Simulation summary

At the r2SCAN with semicore states level, an O atom (bonded to 1 In, 1 Ga and 1 Zn at 1.80 to 2.12 Å) in amorphous InGaZnO$_4$ cooled from the melt at 270 K/ps (defect-free, quenched sample 2) (remark: such values missed their lab check; a learned potential made the glass) shows a ¹⁷O NMR quadrupolar coupling parameter C_Q of 4.92 MHz.